InAlS3 in P61, Be on Al's site by the study of a defect (r2SCAN, along one configuration coordinate) => room-temperature linewidth of the acceptor emission band 0.46 eV, defect electron-phonon coupling strength (Huang-Rhys S) 19.1
strontium hafnium zirconium sulfide (Sr$_2$HfZrS$_6$) in P2$_1$/c, no. 14, phosphorus-for-sulfur substitution by the study of a defect (r2SCAN, along one configuration coordinate) => room-temperature linewidth of the acceptor emission band 0.38 eV, defect electron-phonon coupling strength (Huang-Rhys S) 16.5
cesium scandium selenide (CsScSe$_2$) in C2/c, no. 15, arsenic-for-selenium substitution by the study of a defect (r2SCAN, along one configuration coordinate) => room-temperature linewidth of the acceptor emission band 0.40 eV, defect electron-phonon coupling strength (Huang-Rhys S) 15.6
lanthanum palladium oxide (La$_2$Pd$_2$O$_5$) in P4$_2$/m, no. 84, nitrogen-for-oxygen substitution by the study of a defect (r2SCAN, along one configuration coordinate) => room-temperature linewidth of the acceptor emission band 0.41 eV, defect electron-phonon coupling strength (Huang-Rhys S) 11.0
Li2CuI3 in Cmc21, Te on I's site by the study of a defect (r2SCAN+rVV10, along one configuration coordinate) => room-temperature linewidth of the acceptor emission band 0.30 eV, defect electron-phonon coupling strength (Huang-Rhys S) 8.5
ordered Hg$_{0.5}$Zn$_{0.5}$Br$_2$ in I$\bar{4}$, no. 82, selenium-for-bromine substitution by the study of a defect (r2SCAN+rVV10, along one configuration coordinate) => room-temperature linewidth of the acceptor emission band 0.35 eV, defect electron-phonon coupling strength (Huang-Rhys S) 16.4
LiZn2AlS4 in Pc, P on S's site by the study of a defect (r2SCAN+rVV10, along one configuration coordinate) => room-temperature linewidth of the acceptor emission band 0.45 eV, defect electron-phonon coupling strength (Huang-Rhys S) 16.2
aluminum protactinium chloride (AlPaCl$_8$) in I$\bar{4}$, no. 82, sulfur-for-chlorine substitution by r2SCAN+rVV10 => room-temperature linewidth of the acceptor emission band 0.52 eV